{"compound": "CdS0.375Se0.625/Zn0.4375Cd0.5625Se on ZnTe(110)", "method": "HSE06 + SOC", "conduction band offset ΔE_c (positive if lower in the first layer) [eV]": 0.090, "valence band offset ΔE_v (positive if lower in the second layer) [eV]": -0.196, "computed band gap of the first layer [eV]": 1.526, "computed band gap of the second layer [eV]": 1.420}
{"compound": "I4/mcm Co2B(110) on P63/mmc Tl(0001)", "method": "r2SCAN+rVV10", "ideal work of separation (W_sep) [J/m2]": 2.20, "shortest film–substrate distance [angstrom]": 2.70, "contact potential difference Φ(film) − Φ(substrate) [eV]": 1.47}